compound	system	functional	remark	result
Si(100) (2×1) reconstructed surface with every dimer atom capped by one H	reaction Si-H* + Hacac → Si-acac* + H2 (Hacac = acetylacetone (enol)), surface cell area 1.18 nm²	ωB97M-V//r²SCAN+rVV10	r2SCAN+rVV10 missed its lab check on barriers; a higher saddle may lie on the way	activation barrier relative to the adsorbed state 1.61 eV; ΔE‡ relative to the separated reactants 1.07 eV
a-SiO2 slab with 4.1 surface OH per nm²	reaction O-[C4H12NSi]* + Hf(OtBu)4 → O-Hf(OtBu)3* + [C4H12NSi]OtBu (Hf(OtBu)4 = tetrakis(tert-butoxo)hafnium) at a full inhibitor layer of bis(dimethylamino)dimethylsilane (bound by SiMe2(NMe2)2 + H* → SiC4H12N* + C2H7N; 2.1 per nm²), surface cell area 1.45 nm²	HSE06-D3(BJ)//r²SCAN+rVV10	not checked against measurements; crowded by its periodic images; one patch of a glass that a learned potential made; the slab has a lower form	activation barrier relative to the adsorbed state 3.20 eV